When La10 Si5 Zn1 (space group Fmm2) is calculated with DFT-r2SCAN, the Js is 0.027 T and the spin polarization at EF is 41 %.